Simulation summary

formula & symmetry & case & method & remark & result \\
\hline
β-Si3N4(0001) with 6.0 F and 6.0 NH per nm² & - & etch step (*N)SiF3 + H(g) → *NH + SiF3(g) (H• breaking the last Si-N back bond, from the N side; once the site has reacted with 2 HF), 1.50 nm² cell & HSE06-D3(BJ)//r2SCAN+rVV10 & one edge is a state of the slab's back & calculated thin-slab energy gap before the reaction step, taking surface states into account 5.00 eV; vacuum-aligned HOMO level of the starting slab -7.04 eV; vacuum-aligned LUMO level of the starting slab -2.04 eV; calculated electronic gap of the thin product slab (surface states included, no gas-phase products present) 5.03 eV; position of the slab's highest occupied electronic level after the step and loss of any gaseous product (vacuum level set to zero) -6.72 eV; lowest unoccupied energy level of the slab relative to vacuum after the reaction step and removal of any gaseous product -1.69 eV \\
hydroxylated α-cristobalite SiO2(101) with 4.9 single silanols per nm² & - & reaction O-Co(C5H5)* + H2S → O-Co(SH)* + CpH (co-reactant's ligand exchange; following O-H* + CoCp2 → O-Co(C5H5)* + CpH; the grafted Co is bonded to one O and one OH of the surface), 1.63 nm² cell & r2SCAN+rVV10 & the reference surface isn't in its lowest form & length of the newly formed Co-S bond in the product 2.19 Å \\
p(2×2) buckled-dimer reconstruction of clean Ge(100) & - & band of the umbrella of CH3 bonded to N (2 modes per cell) at the reacting site after the step SiMe3(NMe2) → SiMe3* + NMe2*, 1.3 nm² cell & GGA-PBEsol & not checked against measurements; the product may have lower forms & per-cell infrared absorption intensity for light polarized normal to the surface 2.5 km/mol \\
aqueous cleavage of the Sn-O bond of Sn(CH3)(OH)2-OSn(OH)2CH3 (a cluster model of a tin-oxo resist) by water & - & 3 further explicit waters, in pure water, hydrolysis & ωB97M-V/C-PCM//B3LYP-D4 & this method missed its lab check; the metal has fewer neighbors than in many solids, so may react far more easily than its film; the metal may hold too few waters; ωB97M-V's barriers on metals are below measured ones; forms with a further bridge, which can be much lower, were left out & effective activation Gibbs energy at 25 °C (maximum rise above the lowest preceding minimum, reactants included) 22.2 kJ mol⁻¹; log10 of the per-bond transition state theory rate in s⁻¹ at 25 °C in pure H2O 8.9 \\
p(2×2)-reconstructed clean Si(100) with buckled dimers & - & one impact of a neutral 50 eV Ar atom, incident along the normal, on a line that passes 1.31 Å from Si 0.7 Å below the top and 0.90 Å from Si 1.4 Å below the top, slab at 0 K & PBEsol on r2SCAN geometries & not checked against measurements; the slab is thin for this impact; not converged with the k-mesh; one trajectory, not a mean & net energy change of the relaxed slab plus any departed species at rest, relative to the pristine slab and the free projectile 6.05 eV \\
gaseous MnCp(CO)2(CNMe) & - & name: dicarbonyl(cyclopentadienyl)(methyl isocyanide)manganese & G0W0@ωB97X-D3(BJ)//ωB97X-D3(BJ) & not checked against measurements & electron binding energy of occupied level 19, numbered downward from the highest with degenerate levels taken together 22.5 eV; electron binding energy of occupied level 20, numbered downward from the highest with degenerate levels taken together 24.9 eV; electron binding energy of occupied level 21, numbered downward from the highest with degenerate levels taken together 27.0 eV; electron binding energy of occupied level 22, numbered downward from the highest with degenerate levels taken together 29.6 eV; electron binding energy of occupied level 23, numbered downward from the highest with degenerate levels taken together 33.3 eV \\
the reaction Hf(CH3)2Cp2(g) + SiH3N(CH3)2(g) → HfSi(s) + 2 CpH(g) + HN(CH3)2(g) + 1/2 C2H4(g) + CH4(g) & - & - & rev-vdW-DF2 & this method missed its lab check, putting depositions too far uphill & ΔE_rxn (electronic) 0.67 eV; Gibbs free energy of reaction at 200 °C and 1 bar partial pressure of each gas -0.83 eV; Gibbs free energy of reaction at 300 °C and 1 bar partial pressure of each gas -1.17 eV; Gibbs free energy of reaction at 400 °C and 1 bar partial pressure of each gas -1.49 eV \\
SiH3Cl adsorbed on Si-terminated IrSi(011) (axes b < a < c) precovered with 5.1 F per nm² & - & 1.57 nm² cell & rev-vdW-DF2 & it may split as it lands & nearest surface Ir distance from adsorbate H 1.90 Å; d_max(Si-H) within the adsorbate 1.57 Å; Si–Cl bond length in the adsorbate 2.05 Å \\
amorphous oxide with a metal composition of In:Ga:Zn = 2:1:2 & - & Zn atom (neighbours O at 1.88, 1.92, 2.00 and 2.06 Å; nearest metal Zn at 3.00 Å; 3.07 Å from the defect) at interstitial H (charge +1; as a hydroxyl; nearest metals Zn at 2.3 Å, Ga at 2.5 Å, Zn at 2.5 Å, In at 2.7 Å and Ga at 2.9 Å) & r²SCAN & not checked against measurements; a learned potential made the glass; without the cell's charged background, about 0.2 eV higher per unit of positive charge; with the core hole its sign may differ & Zn 1s binding energy shift without final-state effects, relative to the Zn average in the defect-free film -0.01 eV; defect-induced initial-state shift in the Zn 1s binding energy of the same atom 0.38 eV \\
wurtzite AlN with Li on 12.5% of the cation sites and Hf on 25% of the cation sites & - & stress-free, one quasi-random Al30Hf12Li6N48 cell, lowest unconstrained path found for polarization reversal in 48 formula units & HSE06 on r2SCAN+rVV10 geometries & not checked against measurements & polarization switching barrier 32.3 meV per formula unit \\
non-polar orthorhombic (Pbcn) HfO2 with Se on 3.12% of the anion sites & - & stress-free, Hf32O62Se2 cell & DFT-LDA & not checked against measurements & ΔE relative to the polar Pca2_1 phase 72.1 meV per formula unit \\
cubic boron nitride & - & silicon–silicon complex (Si_B–Si_B), charge +1, spin 1/2, about C2v symmetry, nucleus: N with 4 B at 1.57 to 1.59 Å, 2.98 Å from the atom with the most spin, mean of 2 alike & HSE & - & ¹⁴N A-tensor eigenvalue of smallest magnitude 9.19 MHz; nitrogen-14 hyperfine interaction tensor eigenvalue with the middle absolute value 9.21 MHz; ¹⁴N hyperfine A-tensor eigenvalue with the largest absolute value 9.82 MHz; core contribution to A_iso(¹⁴N) 0.21 MHz \\
clean Si0.25Ge0.75(001)-2×1 & - & band of the symmetric B-H stretch of BH2 bonded to Si (one mode per cell) at the reacting site after the step BH3(g) → BH2* + H* (at the two atoms of one dimer (bare Si and bare Si)), 2.5 nm² cell & r2SCAN+rVV10 & not checked against measurements; the product may have lower forms & per-cell infrared absorption intensity for light polarized normal to the surface 27 km/mol \\
a-InGaO (In:Ga = 1:1) & - & O atom (neighbours Ga at 1.84 Å (which has 4 O), In at 2.09 Å (5 O), Ga at 2.19 Å (5 O)), defect-free, quenched sample 8, 1 eV broadening, energy scale calibrated to ZnO's measured peak & r2SCAN with half a core hole & not checked against measurements; a learned potential made the glass & O K-edge absorption intensity at the top of peak 1 of 4 (as a cross section) 0.98 Mb; O K-edge XANES peak height (absolute cross section, 2nd of 4 peaks) 0.78 Mb; O K-edge absorption cross section at the 3rd of 4 peaks 0.84 Mb; peak absorption cross section σ_peak at the oxygen K edge (4th peak out of 4) 0.60 Mb \\
Ge4Se3S & P-1 & Bi on Se's site, an ordered alloy, on the 2i site with 3 Ge neighbours at a mean 2.57 Å & r2SCAN+rVV10 & - & Bader charge on Bi for defect charge state q = 0 0.01 e; Bader charge on Bi for defect charge state q = -1 -0.11 e \\
RuTi & Pm-3m & dissolved Ag, rich limits set by the pure elements or spontaneous vacancies, ignoring other compounds & optB86b-vdW on r2SCAN geometries & the same calculation in r2SCAN missed its lab check; this route is in doubt & activation energy for Ru-vacancy-mediated diffusion at equilibrium under Ru-rich conditions, referenced to the most stable site 7.87 eV; Q (V_Ru mechanism, equilibrium, Ti-rich, from the most stable site) 4.86 eV \\
C (carbon) & Fd-3m & tin–hydrogen complex (Sn_C–H_i), net spin 1 μB at charge 0 and 0 μB at charge -1 & HISS & the pair isn't bound at some charges; such values missed their lab check & vertical emission energy for radiative capture of an electron by the defect in charge state 0 1.37 eV; Franck-Condon photoionization energy for electron release from charge -1 2.06 eV; vertical luminescence energy for valence-band hole capture, initial defect charge -1 3.96 eV; vertical photoionization energy for hole emission from charge state 0 4.65 eV \\
amorphous oxide with a metal composition of In:Ga:Zn = 10:1:1 & - & O atom (bonded to 4 In; 2.82 Å from the defect) at interstitial H (charge +1; as a hydroxyl; nearest metals In at 2.5 Å, In at 2.6 Å, In at 2.6 Å, In at 2.7 Å and In at 3.2 Å) & HSE06 on r2SCAN geometries & such values missed their lab check; a learned potential made the glass & electric quadrupole coupling constant C_Q of the O-17 nucleus 1.94 MHz \\
Cu2O (dicopper oxide) & Pn-3m & hydrogen interstitial (H_i), net spin 1 μB at charge 0 and 0 μB at charge -1, in a metastable form at charge 0 & HSE & such energies were too low in their lab check & vertical emission energy for radiative capture of an electron by the defect in charge state 0 0.77 eV; Franck-Condon photoionization energy for electron release from charge -1 1.41 eV; vertical luminescence energy for valence-band hole capture, initial defect charge -1 0.62 eV; vertical photoionization energy for hole emission from charge state 0 1.27 eV \\
Mo (molybdenum) & Im-3m & substitutional Al-S pair (both on Mo sites), 108-site supercell & RPBE on rescaled r2SCAN geometries & the same calculation in r2SCAN missed its lab check on indium's pairs in Cu and Ag; may not be converged with the k-mesh & Eb of the most stable configuration found (Eb > 0 for attraction) 0.025 eV \\
reaction Ti(N(CH3)2)3(Cp)* → Ti(CH3NCH2)(N(CH3)2)2(Cp)* + H* on Si-terminated C54-TiSi2(111) precovered with 8.8 Cl per nm² & - & 1.82 nm² cell & rev-vdW-DF2 & this method missed its lab check on clean surfaces' barriers; the surface itself rearranges; counts from the reactant's rearranged layer; may include a further rebuilding of the surface; only an estimate, as no saddle converged; it binds differently on the clean surface & ETS(covered) − ETS(clean), both relative to the gas phase -0.30 eV \\
surface reaction CH3CH2OH_ads → CH2CH2OH_ads + H_ads on Ru(0001) with 2.0 × 10¹⁴ cm⁻² of preadsorbed CH2CHCHCH2 & - & 1.02 nm² cell & r2SCAN+rVV10//rev-vdW-DF2 & the same calculation in rev-vdW-DF2 missed its lab check on clean surfaces' barriers; any barrier to entering the layer is left out & energy of the activated complex relative to the reactant in the gas phase 0.02 eV \\
a-InZnO (In:Zn = 1:2) & - & O atom (bonded to 2 In and 2 Zn; 3.41 Å from the defect) at an O vacancy with one H 2.9 Å away (charge -1; as H on metal; the missing O was bonded to 4 Zn; the metals nearest to the vacant site are Zn at 1.5 Å, Zn at 1.6 Å, Zn at 1.8 Å, Zn at 2.3 Å and Zn at 3.2 Å) & r²SCAN & such values missed their lab check; a learned potential made the glass; it may ionize in a larger cell; metals trap two of the electrons, and in HSE06 such forms are almost never as stable as charge +1 & electric quadrupole coupling constant C_Q of the O-17 nucleus 1.83 MHz; quadrupole asymmetry parameter η 0.72 \\
monoclinic HfO2 & P21/c & Lu on Hf's site, charge +1, spin 1, about C1 symmetry & r2SCAN on HSE06 geometries & a lower, rearranged state exists & total hafnium spin population -0.08 electrons; total lutetium spin population 0.02 electrons; total oxygen spin population 2.06 electrons \\